At the PBEsol ΔSCF on r2SCAN+rVV10 geometries level, a C atom (bonded to 3 H and C; one of 2 alike) of intact adsorbed acetone on pristine monoclinic HfO2(-111) (coverage 0.76 per nm²) (remark: its lab check passed, but had no case like this; a bond of the surface opens) shows a core-level C 1s binding energy (from the vacuum level of the adsorbate-free surface, calibrated to one measured line) of 289.55 eV.
According to HSE06 ΔSCF on r2SCAN+rVV10 geometries, a C atom (in C8H17Cu2N2; bonded to 3 H and C; C-C 1.51 Å) of the adsorbed product of the step O-H* + [Cu(iPr-amd)]2 → O-Cu2(iPr-amd)* + HiPr-amd (iPr-amd = N,N'-diisopropylacetamidinato) on hydroxyl-terminated α-Al2O3(0001) at a bridging OH coverage of 15.3 nm⁻² (coverage 0.73 per nm²) (remark: its lab check passed, but had no case like this; the product may have lower forms) has a core-level C 1s binding energy (from the vacuum level of the adsorbate-free surface, calibrated to one measured line) of 289.95 eV.
According to r2SCAN ΔSCF on r2SCAN+rVV10 geometries, a C atom (in a molecule with no bond to the surface; bonded to 2 H, C and Ga; one of 3 alike) of intact adsorbed GaEt3 on CoSi2(111) (bare, Si-Co-Si termination) (coverage 0.91 per nm²) (remark: its lab check passed, but had no case like this; at best metastable, as a reacted form is lower; a charge-transfer final state, so the main line may lie higher) has a core-level C 1s binding energy (from the Fermi level, calibrated to one measured line) of 282.19 eV.
At the r2SCAN ΔSCF on r2SCAN+rVV10 geometries level, a C atom (in C12H9Co2O6; bonded to 2 C, and to 2 Pt of the surface) of reacted dicobalt hexacarbonyl tert-butylacetylene (split into C12H9Co2O6 (on Pt) and H (on Pt)) on uncovered (111) face of platinum (coverage 0.94 per nm²) (remark: its lab check passed, but had no case like this; other products may be lower) shows a core-level C 1s binding energy (from the Fermi level, calibrated to one measured line) of 283.88 eV.
At the HSE06 ΔSCF on r2SCAN+rVV10 geometries level, a C atom (bonded to 3 H and C; 3.6 Å above the adsorbate-free surface's top heavy atom) of intact adsorbed AlEt3 on SiO2 (amorphous, dried, strained and exposed Si, free OH: 1.4/nm²) (coverage 0.69 per nm²) (remark: its lab check passed, but had no case like this; one small patch, and a learned potential made the glass; the surface is metastable, as it has a lower form; at best metastable, as a reacted form is lower) shows a core-level C 1s binding energy (from the vacuum level of the adsorbate-free surface, calibrated to one measured line) of 289.54 eV.
According to PBEsol ΔSCF on r2SCAN+rVV10 geometries, a C atom (in C2H5S; bonded to 3 H and C) of reacted EtSH (split into C2H5S (on W) and H (on W)) on W(110), with half a layer of O in threefold hollows (2×1) (coverage 0.88 per nm²) (remark: its lab check passed, but had no case like this; other products may be lower) has a core-level C 1s binding energy (from the Fermi level, calibrated to one measured line) of 284.84 eV.
At the r2SCAN ΔSCF on r2SCAN+rVV10 geometries level, a C atom (in C5MoO5; bonded to O and Mo) of reacted Mo(CO)6 (split into C5MoO5 (on Cu) and CO (on Cu)) on bare Cu(100) (coverage 0.99 per nm²) (remark: its lab check passed, but had no case like this; other products may be lower; a charge-transfer final state, so the main line may lie higher) shows a core-level C 1s binding energy (from the Fermi level, calibrated to one measured line) of 286.18 eV.
At the HSE06 ΔSCF on r2SCAN+rVV10 geometries level, a C atom (in C4H13HfN2O; bonded to 3 H and N; one of 4 alike) of the adsorbed product of the step O-Hf(NMe2)3* + H2O → O-Hf(NMe2)2(OH)* + HNMe2 (earlier: Hf(NMe2)4 binds at O-H and loses NMe2 as HNMe2) on hydroxylated m-ZrO2(001) slab with 7.5 bridge-bonded OH per nm² of surface (coverage 0.93 per nm²) (remark: its lab check passed, but had no case like this; the product may have lower forms) shows a core-level C 1s binding energy (from the vacuum level of the adsorbate-free surface, calibrated to one measured line) of 290.48 eV.
According to PBEsol ΔSCF on r2SCAN+rVV10 geometries, a C atom (in C5H5Mg; bonded to H, 2 C and Mg; one of 5 alike) of the adsorbed product of the step O-H* + MgCp2 → O-Mg(C5H5)* + CpH on Ge(100)-(2×1):H,OH with one of each on every dimer and all OH along the same edge of the row (coverage 0.78 per nm²) (remark: its lab check passed, but had no case like this; the product may have lower forms) has a core-level C 1s binding energy (from the vacuum level of the adsorbate-free surface, calibrated to one measured line) of 288.70 eV.
According to HSE06 ΔSCF on r2SCAN+rVV10 geometries, a C atom (bonded to 3 H and Al; one of 3 alike) of intact adsorbed AlMe3 on amorphous Si2N2O with 1.7 NH2, 3.4 OH and 3.4 NH per nm² (coverage 0.85 per nm²) (remark: its lab check passed, but had no case like this; one small patch, and a learned potential made the glass; the surface is metastable, as it has a lower form) has a core-level C 1s binding energy (from the vacuum level of the adsorbate-free surface, calibrated to one measured line) of 287.89 eV.
According to r2SCAN ΔSCF on r2SCAN+rVV10 geometries, a C atom (in C2H6N; bonded to 3 H and N; C-N 1.42 Å) of reacted W(NtBu)2(NMe2)2 (split into C10H24N3W (on Al and N) and C2H6N (on Al)) on clean (10-10) surface of AlN (coverage 0.59 per nm²) (remark: its lab check passed, but had no case like this; other products may be lower) has a core-level C 1s binding energy (from the vacuum level of the adsorbate-free surface, calibrated to one measured line) of 290.54 eV.
At the PBEsol ΔSCF on r2SCAN+rVV10 geometries level, a C atom (bonded to H, 2 C and Hf; one of 5 alike) of intact adsorbed HfCp(NMe2)3 on hydroxylated anatase TiO2(001) surface (4.7 terminal OH/nm²) (coverage 0.78 per nm²) (remark: its lab check passed, but had no case like this; the real surface's full reconstruction is left out; at best metastable, as a reacted form is lower) shows a core-level C 1s binding energy (from the vacuum level of the adsorbate-free surface, calibrated to one measured line) of 290.22 eV.
At the HSE06 ΔSCF on r2SCAN+rVV10 geometries level, a C atom (in C5H4F3O2, which has no bond to the surface; bonded to O and 2 C; one of 2 alike) of reacted trifluoroacetylacetone (enol) (split into C5H4F3O2 (with no bond to the surface) and H (on N)) on β-Si3N4(0001) termination carrying 6.0 NH2 + 6.0 NH per nm² (coverage 0.67 per nm²) (remark: its lab check passed, but had no case like this; other products may be lower) shows a core-level C 1s binding energy (from the vacuum level of the adsorbate-free surface, calibrated to one measured line) of 291.00 eV.
According to RPBE ΔSCF on r2SCAN+rVV10 geometries, a C atom (bonded to 3 H and C; C-C 1.53 Å) of intact adsorbed tBuNH2 on Ir(111), with a quarter layer of O in fcc hollows (2×2) (coverage 0.98 per nm²) (remark: its lab check passed, but had no case like this; the hole is probably overscreened in this small cell) has a core-level C 1s binding energy (from the Fermi level, calibrated to one measured line) of 285.19 eV.
According to PBEsol ΔSCF on r2SCAN+rVV10 geometries, a C atom (in CH3Al; bonded to 3 H and Al) of reacted AlMeCl2 (split into CH3Al (on Co) and 2 × Cl (on Co)) on uncovered (0001) face of cobalt (coverage 1.19 per nm²) (remark: its lab check passed, but had no case like this; other products may be lower; the hole is probably overscreened in this small cell) has a core-level C 1s binding energy (from the Fermi level, calibrated to one measured line) of 283.59 eV.
At the PBEsol ΔSCF on r2SCAN+rVV10 geometries level, a C atom (bonded to 4 C; C-C 1.52 to 1.54 Å) of intact adsorbed 2,2,6,6-tetramethyl-3,5-heptanedione (enol) on uncovered (0001) face of ruthenium (coverage 0.63 per nm²) (remark: its lab check passed, but had no case like this) shows a core-level C 1s binding energy (from the Fermi level, calibrated to one measured line) of 285.30 eV.